Computed values

## K3ReO2(CN)4 in P-1
r2SCAN+rVV10 results
lowest optic-mode frequency ω_opt,min: 79 cm-1
highest Γ-point phonon frequency including LO–TO splitting: 2192 cm-1
total width of the hyperbolic bands: 203 cm-1
wavenumber of the lowest infrared-active vibration: 79 cm-1

## NaYCl4 in P-1
r2SCAN+rVV10 results
lowest optic-mode frequency ω_opt,min: 61 cm-1
highest Γ-point phonon frequency including LO–TO splitting: 328 cm-1
frequency of Na vibrating in phase with its periodic images: 145 cm-1